Calculations on TiNbCo4Al2 [R-3m, No. 166] with PBE yield a net magnetic moment μ of 0.4 μB/atom.